Calculations on a Zn atom (bonded to 4 O; 3.72 Å from the defect) at an O vacancy holding two H (charge +2; as one H on metal and a hydroxyl; the missing O was bonded to 1 In, 1 Ga and 1 Zn; nearest metals Zn at 1.9 Å, Ga at 2.1 Å, In at 2.9 Å, Ga at 3.3 Å and Ga at 3.3 Å) in amorphous phase of In-Ga-Zn-O with 1:2:1 cation stoichiometry with r²SCAN (remark: not checked against measurements; a learned potential made the glass; without the cell's charged background, about 0.2 eV higher per unit of positive charge; with the core hole its sign may differ) yield an initial-state Zn 1s core-level shift (CLS) from the mean Zn binding energy in the defect-free film of 0.29 eV and a ΔE_B(Zn 1s, initial state) with respect to the same site in the defect-free cell of -0.03 eV.